First-principles data

Task: estimate the DFT-HSE06 result for Si_P in zinc blende gallium phosphide (space group F-43m, cubic) (charge 0, spin 1/2, about Cs symmetry, nucleus: P with 4 Ga at 2.35 to 2.38 Å, 3.84 Å from the atom with the most spin) (remark: probably depends on the cell's size; sensitive to the k-mesh; the isotropic part lacks core polarization).
Answer: eigenvalue of A(³¹P) closest to zero 0.51 MHz, ³¹P A-tensor principal component of second-largest magnitude 0.61 MHz and ³¹P principal hyperfine coupling constant (largest in magnitude) 36.1 MHz